Calculated properties

formula; symmetry; case; functional; largest shift of a host atom [Å]
KCoO₂; Cmme, No. 67; neutral Co vacancy, 32-atom cell; LDA; 0.550
β-germanium nitride; -; neutral interstitial Ge, 28-atom cell; PBE; 0.059